Simulation summary

Within mBEEF, the (010) facet of monoclinic scandium sesquiselenide in P2₁/m (t_film = 7.6 Å) is found to have an E_vac − E_VBM of 6.36 eV.

Within rVV10, a 2D slab of trigonal hafnium tungstate in P3̄m1 (3 layers thick) is found to have an E_vac − E_VBM of 9.05 eV.

Within TASK, the (001) facet of monoclinic InAlSe₂ in C2/c (t_film = 12.3 Å) is found to have an E_vac − E_VBM of 5.30 eV.

Within DFT-r2SCAN, a 2D slab of monoclinic HfSeTe in Cm (2 layers thick) is found to have an E_vac − E_VBM of 4.95 eV.

Within HSEsol, the (010) facet of monoclinic CsK₄H₅ in C2/m (t_film = 8.1 Å) is found to have an E_vac − E_VBM of 3.92 eV.

Within DFT-r2SCAN, a (101̄1) slab of ZrGe₂O₆ (thickness ≈ 12 Å, indices referred to the ordered cell, S substituted for the outermost O) is found to have an E_vac − E_VBM of 6.71 eV.

Within HSE06+D3(BJ), a 2D slab of monoclinic W₂Se₃Te in Pm (1-layer) (remark: doubtful) is found to have an E_vac − E_VBM of 5.45 eV.

Within DFT-r2SCAN, the (010) facet of orthorhombic AgCoF₄ in Cmmm (t_film = 7.2 Å) (remark: not the ground state) is found to have an E_vac − E_VBM of 7.46 eV.

Within DFT (LDA), the (112̄0) facet of hexagonal lanthanum fluoroselenide in P6₃/mmc (t_film = 4.2 Å) is found to have an E_vac − E_VBM of 6.20 eV.

The (112̄0) facet of trigonal Pb₂CdSTe₂ in P3̄m1 (t_film = 13.0 Å) was studied in DFT-HSE06 (remark: doubtful: the cells may differ in a second way, such as a distortion that only some of them made, so their differences needn't come from the stated change), where its E_vac − E_VBM equals 5.17 eV.

Within N12-SX, substitutional S on the Se site (SSe) (6-fold site) in a sheet of Bi₂Se₂Te (1-in-14 replacement) (remark: doubtful) is found to have an E_vac − E_VBM of 5.68 eV.

The (100) facet of monoclinic AlB₂P₂As in C2 (t_film = 5.1 Å) was studied in DFT (LDA), where its E_vac − E_VBM equals 5.15 eV.